Computed values

1. double perovskite Sr2AlTaO6 in Fm-3m, Zn substituting for Ta, 1 in 4: DFT-PBEsol substitution energy E_sub 11.3 eV
2. Li3ClI2 in Imm2, Te substituting for I, 1 in 10: MACE-MPA-0 (machine-learned potential) substitution energy E_sub 2.1 eV